Computed values

When Ta(CH3O)2N adsorbed on N-terminated ε-TaN(10-11) is calculated with r²SCAN+rVV10//rev-vdW-DF2 (remark: the same calculation in rev-vdW-DF2 missed its lab check), the formation energy referenced to solid Ta and gas-phase CH4, H2O, NH3 and H2 is -3.06 eV.
When CHCN adsorbed on Cu(111) is calculated with RPBE//rev-vdW-DF2 (remark: the same calculation in rev-vdW-DF2 missed its lab check), the formation energy E_f with respect to gaseous CH4, NH3 and H2 is 5.45 eV.
When CH3N(C)CH2CH2N(CH3)CH3 on the mixed aluminum/nickel-terminated NiAl (110) surface is calculated with optB88-vdW//rev-vdW-DF2 (remark: the same calculation in rev-vdW-DF2 missed its lab check), the formation energy E_f with respect to gaseous CH4, NH3 and H2 is 5.67 eV.
When F on O's site in amorphous In-Ga-Zn oxide (In:Ga:Zn = 5:1:6) (at an O site originally bonded to Zn at 2.02 Å, Zn at 2.03 Å, In at 2.17 Å, In at 2.19 Å, Fermi level at the conduction band minimum, against ½F2 and ½O2) is calculated with HSE06 (relaxed in HSE06) (remark: a learned potential made the glass; not checked against measurements; one site in one model), the defect formation energy, q = +1 is -1.29 eV and the defect formation energy, q = -1 is -0.05 eV.